Calculated properties

crystal & space group & functional & remark & energy of mixing from SnGe3Se2S2 and SnPb3Se2S2 in the Pm structure [meV/atom] \\
\hline
SnPbGe2Se2S2 & P1 & AM05 & doubtful: it includes the strain energy of another functional's geometry & 4.891 \\